Within HSE06, a (0001)-oriented surface of NiSnSb (R-3m) (21.1 Å thick) is found to have a mean density of states in a window of roughly ±0.2 eV centred on EF of 0.403 states/eV per atom. A (101)-oriented surface of VIr3In2 (P4/mmm) (11.2 Å thick) was studied in rMS-RPBEl, where its mean density of states in a window of roughly ±0.2 eV centred on EF equals 0.621 states/eV per atom. Within LDA, CaY2Cu (P4/mmm) is found to have a mean density of states in a window of roughly ±0.2 eV centred on EF of 1.312 states/eV per atom and a mean Fermi velocity ⟨vF⟩ of 2.171 10⁵ m/s. Within PBEsol, a (001)-oriented surface of TiNi2Cu (Pmmn) (13.1 Å thick) is found to have a mean density of states in a window of roughly ±0.2 eV centred on EF of 0.620 states/eV per atom. Within vdW-DF3-opt1, a (001)-oriented surface of Ti2V3C4 (C2/m) (19.0 Å thick) is found to have a mean density of states in a window of roughly ±0.2 eV centred on EF of 0.583 states/eV per atom. A (010)-oriented surface of La6P5S (C2/m) (18.9 Å thick) was studied in optB88-vdW, where its mean density of states in a window of roughly ±0.2 eV centred on EF equals 0.278 states/eV per atom. Within r2SCAN+SOC, the (11-20) surface of Y2C (P-3m1) (8.9 Å film) is found to have a mean density of states in a window of roughly ±0.2 eV centred on EF of 0.727 states/eV per atom. Within HSE06, a (10-10)-oriented surface of Hf2NiAsP (P63/mmc) (13.0 Å thick) is found to have a mean density of states in a window of roughly ±0.2 eV centred on EF of 0.240 states/eV per atom.